- Fe6Sc12Sn (space group Im-3): r²SCAN density of states at the Fermi level 0.85 per eV per atom
- Fe4NbTi3 (space group P4/mmm): r²SCAN mean atomic volume 13.8 Å^3/atom
- K4Np3PuS8 (space group R-3m): r2SCAN+rVV10 calculated E_g^SOC 0.30 eV
- CaGaO5Sb (space group C2/c): r2SCAN shifted to the HSE06 gap long-wavelength refractive index 1.81, ion-clamped dielectric constant 3.29, n(589 nm) 1.84, long-wavelength birefringence 0.031, Δn(589 nm) 0.031, Abbe's number 43
- LaNi3PdB (space group P6/mmm): r²SCAN La 5d PDOS at E_F (states/eV/La atom) 0.51, La 4f PDOS at E_F (states/eV/La atom) 0.048, Ni 3d PDOS at E_F (states/eV/Ni atom) 0.35, Pd 4d PDOS at E_F (states/eV/Pd atom) 0.19, B 2p PDOS at E_F (states/eV/B atom) 0.25
- Cr2O8Zr (space group P-3m1): HSE06 calculated E_gap 3.33 eV
- AlMg6S8 (space group Fm-3m): r²SCAN absorption cross section per particle volume (C_abs/V) for a small sphere immersed in water, 400 to 700 nm 0.90 μm²/μm³, absorption cross section per particle volume (C_abs/V) for a small sphere immersed in water, 700 to 1350 nm 13 μm²/μm³
- InLa2Pt3Si4 (space group P-4m2): r²SCAN absorptive part of the interband relative permittivity at 3 eV 14, absorptive part of the interband relative permittivity at 5 eV 8.8